Simulation summary

Ga<sub>2</sub>SiSe (I-42d) | DFT (LDA) (remark: without LO-TO splitting) | highest zone-center phonon frequency: 415 cm-1
HgZn<sub>3</sub>STe<sub>3</sub> (P3m1) | revPBE0 | calculated band gap: 1.2 eV